Calculated properties

(Mg, Si)-codoped w-AlN with Mg on 8.33% and Si on 8.33% of cation sites, (0001) thin film, +1% epitaxial strain, one Al40Mg4Si4N48 SQS supercell, lowest unconstrained path found for ferroelectric switching of 48 f.u. by DFT (LDA) (remark: not checked against measurements) → transition-state energy for polarization switching, relative to the initial polar state 84.1 meV per formula unit
α-alumina, Mg_Al–Mg_Al center, charge +1, spin 3/2, about C1 symmetry, nucleus: Mg with 6 O at 1.94 to 2.18 Å, part of the defect, 1.99 Å from the atom with the most spin by DD-PBE0 on HSE06 geometries (remark: the ground state is unsure) → e²qQ/h for ²⁵Mg 12.7 MHz, net spin within the atom's Voronoi cell 0.005 electrons
interstitial H near the GeO2/Ge(110) interface, on the a-GeO2 side, 4.8 Å from interface 2, bonds to O: 1 at charge +1, 1 at charge -1 by DFT-r2SCAN (remark: one site in one model; a metastable level in HSE06; the H stays a proton, with its electrons on the stack's own atoms; its depth differs with its charge; the same calculation in HSE06 missed its lab check) → 0/-1 CTL with respect to the VBM of Ge 0.21 eV
first TS of Si-N bond scission by the HF2⁻ ion in aqueous solution (SiF3-NHSiH3 cluster model of silicon nitride), 4 further explicit waters, etchant at 1 mol/L, associative path; at this point: Si-F forms and H transfer by ωB97M-V/SMD//B3LYP-D4 → Wiberg bond index of the Si–N bond to the leaving group 0.84, IAO atomic charge at the Si centre 2.03 e, q_IAO(leaving N) -1.21 e, WBI of the forming Si–F bond 0.15
perovskite-phase BaTiO3 with 1 zinc and 2 niobium co-substituted for titanium in every 8 formula units, most stable configuration found, fully relaxed, monoclinic Cm, pseudocubic a ≤ b ≤ c by DFT (LDA) (remark: not checked against measurements; includes local shifts around the defects) → average polar displacement of Ti along a 0.079 Å, mean Ti polar displacement ⟨ub⟩ 0.079 Å, c component of the average Ti polar displacement 0.057 Å
hydroxylated α-cristobalite SiO2(101) (single silanols, 4.9 OH/nm²), reaction O-SiH2Me* + NH3 → O-SiHMe(NH2)* + H2 (co-reactant's ligand exchange; following O-H* + SiH3Me → O-SiH2Me* + H2; the grafted Si is bonded to one O of the surface), cell area 1.63 nm² by transition-state theory on r2SCAN+rVV10 (remark: this method missed its lab check on barriers; a higher saddle may lie on the way) → lg(r/s⁻¹) per vacant site for reaction from the gas phase at 100 °C and 1 Torr -6.4, lg(r/s⁻¹) per vacant site for reaction from the gas phase at 200 °C and 1 Torr -5.0, lg(r/s⁻¹) per vacant site for reaction from the gas phase at 300 °C and 1 Torr -4.1, lg(r/s⁻¹) per vacant site for reaction from the gas phase at 400 °C and 1 Torr -3.4, log10 of the first-order rate constant in s⁻¹ for barrier crossing from the adsorbed state at 100 °C -5.8, log10 of the first-order rate constant in s⁻¹ for barrier crossing from the adsorbed state at 200 °C -2.4
wurtzite zinc oxide in P63mc, #186, Na_Zn–V_O center, charge 0, spin 1/2, about Cs symmetry, nucleus: O with 4 Zn at 1.93 to 2.01 Å, 3.24 Å from the atom with the most spin, mean of 2 alike by DD-PBE0 on HSE06 geometries (remark: this charge is never the stable one) → isotropic ¹⁷O hyperfine constant A_iso -23.0 MHz, ¹⁷O dipolar hyperfine coupling T (A∥ = a_iso + 2T) -4.65 MHz, ¹⁷O CQ -0.74 MHz, net spin within the atom's Voronoi cell 0.030 electrons
zinc-blende GeSi, S_Si, an ordered alloy, charge +1, spin 1/2, about Td symmetry, nucleus: Ge with 4 Si at 2.39 to 2.40 Å, 3.93 Å from the atom with the most spin, mean of 12 alike by DD-PBE0 on HSE06 geometries → net spin within the atom's Voronoi cell 0.002 electrons
clean (111) surface of aluminum, Cl atom (bonded to 2 Al of the surface) of reacted ClF3 (split into Cl (on Al) and 3 × F (on Al)), adsorbed at an areal density of 0.91/nm² by r2SCAN ΔSCF on r2SCAN+rVV10 geometries (remark: its lab check passed, but had no case like this; other products may be lower) → Cl 2p3/2 binding energy (referenced to the Fermi level, calibrated to one measured line) 199.31 eV
surface dissociation step CH4* + * → CH3* + H* on Al/Ru-terminated RuAl(110) by rev-vdW-DF2 (remark: not checked against measurements) → energy change of the surface reaction, each species adsorbed on its own -0.20 eV
thermal ALD of Rh on Rh(211) from Rh(MeCp)(chd), then O2, then H2, doses: 10 Pa for 2 s then 100 Pa for 10 s then 100 Pa for 10 s, with 5 s purges, chd: 1,3-cyclohexadiene by a mean-field microkinetic model on r2SCAN+rVV10//rev-vdW-DF2 (worse than guessing on published processes) (remark: this model missed its lab check; every site acts as a step edge in the model; the precursor already loosens a ligand as it lands; the model has no sink for the precursor's carbon, so any that stays limits growth; the slab's lower magnetic state isn't used; self-limited growth) → net per-cycle Rh growth at 200 °C 3.8 atoms/nm², net per-cycle Rh growth at 300 °C 3.4 atoms/nm², net per-cycle Rh growth at 400 °C 17 atoms/nm²
BiSbTe3 in P2/m, #10, Pt_Bi, alloy with ordered site occupancies by r2SCAN+rVV10 (remark: the spin is unsure) → no. of unpaired electrons for defect charge +1 0.0, no. of unpaired electrons for defect charge 0 1, no. of unpaired electrons for defect charge -1 0.0, local magnetic moment on the Pt atom in charge state 0, within its PAW sphere 0.27 μB